{"formula": "CdS", "sg": "No. 160", "case": "(11-20)-oriented surface, thickness t = 10.3 Å", "xc": "PBEsol", "calculated E_gap [eV]": 1.67, "observed": "bulk CdS (P63mc): band gap = 2.42 eV (bulk)"}
{"formula": "Y4SiSeS2", "sg": "P2/m", "case": "neutral S vacancy (site 1 of 2), 32-atom cell", "xc": "r²SCAN+SOC", "D(E) averaged from about 0.4 eV below to about 0.4 eV above EF [states/eV per atom]": 0.342}
{"formula": "CdCu2SiO4", "sg": "No. 31", "xc": "SevenNet-0 (machine-learned potential)", "G_VRH [GPa]": 23.80, "Hill Young's modulus EH [GPa]": 65.98, "largest normal-mode wavenumber at the simulation cell's Brillouin-zone center [cm⁻¹]": 858.1, "Poisson's ratio (Voigt–Reuss–Hill average)": 0.386, "polycrystalline P-wave velocity [km s⁻¹]": 4.816, "aggregate shear-wave velocity VS [km s⁻¹]": 2.075}
{"formula": "Ga4HgSb4Se", "sg": "No. 160", "xc": "r²SCAN", "lattice parameter a [Å]": 4.342, "unit-cell edge length c [Å]": 53.19}
{"formula": "BiSrNa", "sg": "No. 189", "xc": "TASK", "calculated E_gap [eV]": 1.84}
{"formula": "Ti4Cu2O", "sg": "Fd-3m", "case": "Mo substituting for Ti (16-fold site), 1 in 16", "xc": "HSE06", "net spin magnetic moment per cell [μ_B]": 6.492, "maximum local spin moment [μ_B]": 0.535}
{"formula": "Cu2NiMn", "sg": "No. 119", "case": "(100)-oriented surface, thickness t = 3.6 Å", "xc": "HSE06", "D(E) averaged from about 0.2 eV below to about 0.2 eV above EF [states/eV per atom]": 0.282, "maximum local spin moment [μ_B]": 4.432}
{"formula": "Ga4AgCa", "sg": "No. 12", "xc": "PBEsol", "frequency of the lowest Γ-point optical mode (negative values denote imaginary frequencies) [cm⁻¹]": 40.87}
{"formula": "Th3Pt4", "sg": "R-3", "xc": "mTASK", "D(E) averaged from about 0.4 eV below to about 0.4 eV above EF [states/eV per atom]": 0.549}
{"formula": "Pb3SeTe2", "sg": "No. 71", "case": "(001)-oriented surface, thickness t = 6.7 Å", "xc": "WC", "remark": "doubtful: it includes the strain energy of another functional's geometry", "γ_surf [J m-2]": 0.50}
{"formula": "In2Ga2SeTe3", "sg": "P3m1", "case": "neutral Te vacancy (site 1 of 3), 32-atom cell", "xc": "HSE06+D3(BJ)", "calculated widest band gap in the vicinity of the Fermi level [eV]": 0.433, "calculated highest occupied to lowest unoccupied eigenvalue gap [eV]": 0.433}
{"formula": "Pb2Ti6O", "sg": "No. 164", "case": "Mn-on-Pb substitution (Mn_{Pb}), 1 out of 6", "xc": "PBEsol", "D(E) averaged from about 0.4 eV below to about 0.4 eV above EF [states/eV per atom]": 1.081, "spin polarisation near the Fermi level [%]": 5.06, "net spin magnetic moment per cell [μ_B]": 2.932, "maximum local spin moment [μ_B]": 2.978}
{"formula": "Sr4Ba3O7", "sg": "No. 71", "case": "P-on-O substitution (P_{O}) (site 4 of 4), 1 out of 14", "xc": "r²SCAN", "net spin magnetic moment per cell [μ_B]": 1, "maximum local spin moment [μ_B]": 0.623}
{"formula": "hexagonal-diamond Ge", "sg": "P63/mmc", "case": "N substituting for Ge, 1 in 48", "xc": "r²SCAN+rVV10", "remark": "doubtful", "ΔE_sub [eV]": 2.14}
{"formula": "CuYSrS3", "sg": "No. 63", "case": "neutral Sr on the Y site (Sr_{Y}), 36-atom simulation cell", "xc": "PBEsol", "calculated widest band gap in the vicinity of the Fermi level [eV]": 1.252, "calculated highest occupied to lowest unoccupied eigenvalue gap [eV]": 0.000}
{"formula": "Hf4SSe6Te", "sg": "No. 156", "case": "neutral Se vacancy defect (Vac_{Se}) (site 1 of 6), 36-atom simulation cell", "xc": "optB88-vdW", "D(E) averaged from about 0.4 eV below to about 0.4 eV above EF [states/eV per atom]": 0.316}
{"formula": "MoTa2N3", "sg": "No. 26", "case": "neutral N vacancy defect (Vac_{N}) (next to 5 Ta), 24-atom simulation cell", "xc": "r²SCAN", "D(E) averaged from about 0.4 eV below to about 0.4 eV above EF [states/eV per atom]": 0.491}
{"formula": "Ca3Zn2Ga", "sg": "P4/mmm", "case": "(110) surface, 7.6 Å film", "xc": "r²SCAN", "calculated E_gap [eV]": 0.00}
{"formula": "Cs3MnH5", "sg": "I4/mcm", "case": "neutral Li interstitial, 36-atom cell", "xc": "WC", "calculated widest band gap in the vicinity of the Fermi level [eV]": 1.336, "calculated highest occupied to lowest unoccupied eigenvalue gap [eV]": 0.000}
{"formula": "tetragonal Rb2TeI6", "case": "neutral I vacancy defect (Vac_{I}) (5-fold site), pure-element reservoirs, 36-atom supercell", "xc": "HSE06", "remark": "doubtful: it includes the strain energy of another functional's geometry", "formation energy [eV]": 1.04}
{"formula": "In4Au6PdCu5", "sg": "No. 69", "xc": "r²SCAN", "crystal density [g/cm3]": 13.06, "mean nearest-neighbour distance [Å]": 2.762, "lattice parameter a [Å]": 8.029, "b lattice parameter [Å]": 8.184, "unit-cell edge length c [Å]": 15.99, "avg. distance from Pd to its 12 NNs [Å]": 2.825}
{"formula": "W2Ta", "sg": "No. 12", "xc": "r²SCAN", "formation enthalpy [eV/atom]": -0.09}
{"formula": "corundum-type Ti2O3", "sg": "No. 167", "case": "vanadium-on-Ti substitution, 1 out of 16", "xc": "PBEsol", "D(E) averaged from about 0.4 eV below to about 0.4 eV above EF [states/eV per atom]": 0.518, "spin polarisation near the Fermi level [%]": 5.22, "net spin magnetic moment per cell [μ_B]": 1.911, "maximum local spin moment [μ_B]": 1.387}
{"formula": "MnSb2", "sg": "No. 205", "case": "(111)-oriented surface, thickness t = 11.2 Å", "xc": "HSE06", "maximum local spin moment [μ_B]": 4.075}